DFT results

- amorphous Al2O3 with 7.2 OH per nm², MoCl5 adsorbed on a full inhibitor layer of pinacolborane (bound by HBpin + H* → BC6H12O2* + H2; 2.7 per nm²), less one molecule per cell,, 1.11 nm² cell, gas at 10 Pa: transition-state theory on HSE06-D3(BJ)//r2SCAN+rVV10 (remark: not checked against measurements; one patch of a glass that a learned potential made; the slab has a lower form; with estimated vibrations) log10 of the equilibrium fractional coverage by the intact molecule, ignoring reactions (400 °C) -4.3
- α-cristobalite SiO$_{2}$(101) surface with 4.9 Si-H groups per nm², Mo(CO)6 adsorbed, 1.63 nm² cell, gas at 10 Pa: transition-state theory on r2SCAN+rVV10 (remark: not checked against measurements) log10 of the equilibrium fractional coverage by the intact molecule, ignoring reactions (250 °C) -9.5
- clean TiN(100) surface, tricarbonyl(trimethylenemethane)ruthenium adsorbed on a full inhibitor layer of diethyl disulfide (bound by Et2S2 → 2 C2H5S*; 2.8 per nm²), less one molecule per cell,, 1.78 nm² cell, gas at 10 Pa: transition-state theory on r2SCAN+rVV10 (remark: not checked against measurements; with estimated vibrations) log10 of the equilibrium fractional coverage by the intact molecule, ignoring reactions (250 °C) -5.5
- clean Cu(110), MoCl5 adsorbed on a full inhibitor layer of butanethiol (bound by BuSH → C4H9S* + ½ H2; 5.6 per nm²), less one molecule per cell,, 1.08 nm² cell, gas at 10 Pa: transition-state theory on rev-vdW-DF2//r2SCAN+rVV10 (remark: not checked against measurements; it binds more strongly between the inhibitors; the adsorbed precursor is ionized, so this holds only at about one per cell; with estimated vibrations) log10 of the equilibrium fractional coverage by the intact molecule, ignoring reactions (400 °C) -4.8
- clean W(110), HfI4 adsorbed on a full inhibitor layer of aniline (bound by aniline → C6H6N* + ½ H2; 2.7 per nm²), 1.48 nm² cell, gas at 10 Pa: transition-state theory on rev-vdW-DF2//r2SCAN+rVV10 (remark: not checked against measurements; with estimated vibrations) log10 of the equilibrium fractional coverage by the intact molecule, ignoring reactions (250 °C) -8.2
- clean Ru(0001), H2O adsorbed on a full inhibitor layer of benzenethiol (bound by PhSH → C6H5S* + ½ H2; 1.9 per nm²), 1.57 nm² cell, gas at 10 Pa: transition-state theory on r2SCAN+rVV10 (remark: this method missed its lab check on layers' densities and losses) log10 of the equilibrium fractional coverage by the intact molecule, ignoring reactions (250 °C) -6.9
- amorphous HfO$_{2}$ with 6.7 OH/nm², HfCl4 adsorbed on a full inhibitor layer of 1,2,4-triazole (bound by triazole + OH* → C2H2N3* + H2O; 4.2 per nm²), less one molecule per cell,, 1.19 nm² cell, gas at 10 Pa: transition-state theory on r2SCAN+rVV10 (remark: not checked against measurements; one patch of a glass that a learned potential made; the adsorbed precursor has a lower state, perhaps behind a barrier; with estimated vibrations) log10 of the equilibrium fractional coverage by the intact molecule, ignoring reactions (250 °C) -0.4
- amorphous WO3 with 4.1 OH per nm² (a model of tungsten's native oxide), carrying the product of Mo(C6H6)2 → Mo(C6H6)* + C6H6, H2 adsorbed, 1.46 nm² cell, gas at 10 Pa: transition-state theory on HSE06-D3(BJ)//r2SCAN+rVV10 (remark: not checked against measurements; one patch of a glass that a learned potential made; the precursor's own reaction is doubtful) log10 of the equilibrium fractional coverage by the intact molecule, ignoring reactions (250 °C) -7.7
- Si(100)(2×1) saturated with one NH$_{2}$/H pair per dimer (all NH$_{2}$ on one side of the row), HfCl4 adsorbed on a full inhibitor layer of butanethiol (bound by BuSH + NH2* → C4H9S* + NH3; 3.4 per nm²), 1.18 nm² cell, gas at 10 Pa: transition-state theory on rev-vdW-DF2//r2SCAN+rVV10 (remark: not checked against measurements; with estimated vibrations) log10 of the equilibrium fractional coverage by the intact molecule, ignoring reactions (250 °C) -6.1
- amorphous MoO$_{3}$ slab with a surface OH density of 4.1 per nm², modeling the native oxide on molybdenum, bis(ethylcyclopentadienyl)ruthenium adsorbed on a full inhibitor layer of 3-hexyne (bound by hexyne + H* → C6H11*; 2.7 per nm²), less one molecule per cell,, 1.46 nm² cell, gas at 10 Pa: transition-state theory on optB88-vdW//r2SCAN+rVV10 (remark: not checked against measurements; one patch of a glass that a learned potential made; with estimated vibrations) log10 of the equilibrium fractional coverage by the intact molecule, ignoring reactions (250 °C) -4.6
- clean Rh(111), bis(ethylcyclopentadienyl)ruthenium adsorbed on a full inhibitor layer of butanethiol (bound by BuSH → C4H9S* + ½ H2; 7.0 per nm²), less one molecule per cell,, 0.99 nm² cell, gas at 10 Pa: transition-state theory on optB88-vdW//r2SCAN+rVV10 (remark: not checked against measurements; its electronic state is in doubt; r2SCAN+rVV10's magnetism here may be an artefact; the reference layer relaxed to a lower form; with estimated vibrations) log10 of the equilibrium fractional coverage by the intact molecule, ignoring reactions (250 °C) -6.3
- O-precovered Mo(110) (θ = 0.5 ML, threefold hollows, 2×1 structure), tetrakis(dimethylamido)hafnium adsorbed on a full inhibitor layer of (dimethylamino)trimethylsilane (bound by SiMe3(NMe2) → SiC3H9* + C2H6N*; 1.1 per nm²), less one molecule per cell,, 1.82 nm² cell, gas at 10 Pa: transition-state theory on rev-vdW-DF2//r2SCAN+rVV10 (remark: not checked against measurements; with estimated vibrations) log10 of the equilibrium fractional coverage by the intact molecule, ignoring reactions (250 °C) 0.0
- clean Co(0001), Co(CO)3(NO) adsorbed, 0.84 nm² cell, gas at 10 Pa: transition-state theory on rev-vdW-DF2//r2SCAN+rVV10 (remark: this method missed its lab check on desorption) log10 of the equilibrium fractional coverage by the intact molecule, ignoring reactions (250 °C) 0.0
- amorphous Si$_{3}$N$_{4}$ surface with 4.3 NH$_{2}$ nm⁻² and 4.3 NH nm⁻², tricarbonyl(trimethylenemethane)ruthenium adsorbed on a full inhibitor layer of phenol (bound by phenol → C6H5O* + H*; 1.7 per nm²), less one molecule per cell,, 1.16 nm² cell, gas at 10 Pa: transition-state theory on HSE06-D3(BJ)//r2SCAN+rVV10 (remark: not checked against measurements; one patch of a glass that a learned potential made; the slab has a lower form; with estimated vibrations) log10 of the equilibrium fractional coverage by the intact molecule, ignoring reactions (250 °C) -6.4
- a-Ta$_{2}$O$_{5}$ (4.7 OH nm⁻²) bearing O-Ru(dmpd)* from O-H* + Ru(dmpd)2 → O-Ru(dmpd)* + Hdmpd, H2 adsorbed, 1.27 nm² cell, gas at 10 Pa: transition-state theory on optB88-vdW//r2SCAN+rVV10 (remark: not checked against measurements; one patch of a glass that a learned potential made; the precursor's own reaction is doubtful; the reference surface relaxed to a lower form; the slab has a lower form) log10 of the equilibrium fractional coverage by the intact molecule, ignoring reactions (250 °C) -8.0
- hydroxylated wurtzite ZnO(0001) (5.6 bridging OH/nm²), bis(ethylcyclopentadienyl)ruthenium adsorbed on a full inhibitor layer of butanethiol (bound by BuSH + OH* → C4H9S* + H2O; 5.5 per nm²), 1.44 nm² cell, gas at 10 Pa: transition-state theory on HSE06-D3(BJ)//r2SCAN+rVV10 (remark: not checked against measurements; the polar slab has an unscreened field; with estimated vibrations) log10 of the equilibrium fractional coverage by the intact molecule, ignoring reactions (250 °C) -10.5